Simulation summary

compound  theory  Hirshfeld partial charge on the Ru atom of the first reactant [e]  separation between the C and I atoms of the second reactant's reacting bond [angstrom]  MBO(C–I) for the reacting bond in the second reactant  Hirshfeld partial charge on C at the reaction site of the second reactant [e]
the gas-phase oxidative addition RuCl2(CO)2 + CH3CH2I → Ru(C2H5)Cl2I(CO)2  ωB97X-D3(BJ)  0.47  2.13  1.03  -0.08